First-principles data

[r2SCAN+rVV10 on rev-vdW-DF2 geometries] bare Cu(110), ordered monolayer of the thiol C8H18S (R-SH → RS* + ½ H2, R = octyl), 5.58 molecules per nm², 1 per cell (remark: this kind of calculation missed its lab check; without the metal adatoms that real thiolates bind; such changes were mostly too negative; a thicker slab binds a little more weakly): work function shift relative to the uncoated surface = -0.63 eV
[r2SCAN+rVV10 on rev-vdW-DF2 geometries] bare α-Al2O3(0001) slab, ordered monolayer of the thiol C18H38S (R-SH → RS* + H*, R = octadecyl, H* on a surface anion), 3.41 molecules/nm², 2 per cell (remark: this kind of calculation missed its lab check; such changes were mostly too negative): WF shift vs. uncoated substrate (flat-band vacuum-level step) = 1.11 eV